First-principles data

monoclinic PtNi₃SiGe₃ [Pm] by WC -> mean density of states in a window of roughly ±0.2 eV centred on E_F 0.302 states/eV per atom
orthorhombic YSc₂Ga₂N₅ [Imm2], [001] axis strained uniaxially by +1.6% by PBE0 -> calculated bandgap 2.62 eV